Computed values

r2SCAN meta-GGA gives chalcopyrite SnZnSb2 (-2% (110) biaxial strain) a cell volume per atom of 31 Å³/atom. Measurements on AgBiS2 (phase not stated) find an optical gap of 0.9 eV (reflectivity). HSE06 hybrid DFT gives AgBiS2 (silver bismuth sulfide) (R3m) a calculated Eg of 2.2 eV. HSE06 hybrid DFT predicts that ordered PbMg0.5Zn0.5Te2 (Pm) has a calculated Eg of 1.6 eV. r2SCAN meta-GGA predicts that Ba2CoCuN2 (barium cobalt copper nitride) (Pmmm) has a theoretical density of 6.114 g/cm3, a mean nearest-neighbour distance of 2.165 Å, a lattice constant a of 3.640 Å, a unit-cell parameter b of 3.792 Å, a c of 8.364 Å and a mean bond length between the Ba site and its 4 nearest neighbours of 2.798 Å. DFT (PBEsol) predicts that the Mn-Fe-Pd compound Mn3Fe2Pd (P3m1) (remark: not the ground state; doubtful; without LO-TO splitting) has a highest phonon wavenumber at q = 0 (without LO–TO splitting) of 288 cm⁻¹. SevenNet-0 (machine-learned potential) predicts that the Co-Cu-Sn compound Co2CuSn (Fm-3m) has a cell volume per atom of 13 Å³/atom. BEEF-vdW predicts that Mg2ZnHgSe4 (Cm) (+2% uniaxial strain along [100]) has an energy difference ΔE with respect to the unstrained lattice of 1.959 meV/atom and a uniaxial stress (+ tensile, − compressive) of 1.164 GPa. TM gives VHfS3Te (P3m1) (+1.5% (0001) biaxial strain) a calculated Eg of 0.0 eV. r2SCAN+D3(BJ) gives Sb3Se4 (R-3m) an electronic density of states near the Fermi level (within about 0.2 eV) of 0.406 states/eV per atom. HSEsol predicts that Be3Hg3SeTe5 (P3m1) has a calculated min. direct gap of 0.309 eV and an orientationally averaged effective hole mass (harmonic average) of 0.200 m₀. HSE12s predicts that ordered Fe3Ga0.5Al0.5 (P4/mmm) has a calculated Eg of 0.0 eV. r2SCAN meta-GGA predicts that YGaAl2N4 (yttrium gallium aluminum nitride) (C2/m) has a cell volume per atom of 10 Å³/atom. PET-OMat-S+D3(BJ) (machine-learned potential) predicts that Hf2Pt2GaBi (P-4m2) has a K0 of 149 GPa. AM05 predicts that Sr2WAgO6 (strontium tungsten silver oxide) (C2/m) (uniaxial [001] strain of +3.6%, laterally clamped) has an electronic density of states near the Fermi level (within about 0.2 eV) of 0.357 states/eV per atom. DFT (PBEsol) gives SnSi4Ge4C (Cm) (+2.25% (100) biaxial strain) a cell volume per atom of 20 Å³/atom. r2SCAN meta-GGA gives the V-Ru-Fe-In compound VRuFeIn (F-43m) (remark: doubtful: a missing or small moment may come from starting with too little spin, or none) a formation energy from the elements of 0.1 eV atom⁻¹. As measured, unstrained Cu2ZnSiSe4 (wurtz-stannite, Pmn21) has a band gap of 2.2 eV (300 K, indirect). HSE06 hybrid DFT gives Cu2ZnSiSe4 (Pmn21) (+2% biaxial strain in the (010) plane, other dimensions held) a calculated Eg of 1.6 eV. r2SCAN meta-GGA gives a sheet of GeBiSbTe4 a me* of 0.11 m₀. TPSS predicts that Cd4Hf3SnO12 (cadmium hafnium tin oxide) (P-1) (+3% strain applied along the [001] axis) has a median optical excitation energy of 7.502 eV. r2SCAN meta-GGA predicts that Lu2BiO2 (lutetium bismuth oxide) (I4/mmm) has a formation energy from the elements of -2.9 eV atom⁻¹. r2SCAN meta-GGA gives MgSc2ZrO (P4/mmm) an electronic density of states near the Fermi level (within about 0.2 eV) of 0.624 states/eV per atom. HSE06+D3(BJ) predicts that LaNaCs2Br2Cl4 (P4/mmm) (P4/mmm site ordering, fraction of unlike pairs = 33%) (remark: doubtful: it includes the strain energy of another functional's geometry) has a relative energy E_rel (reference: I4/mmm ordering) of 56.66 meV/atom. DFT (PBEsol) gives Tl2LiMnH6 (thallium lithium manganese hydride) (P-3m1) (pressurized to 2 GPa) (remark: doubtful) a lattice constant a of 4.998 Å and a c of 4.941 Å. PET-MAD-S 1.6 (machine-learned potential) gives TlInS (C2/m) (remark: without LO-TO splitting) a highest phonon wavenumber at q = 0 (without LO–TO splitting) of 205 cm⁻¹.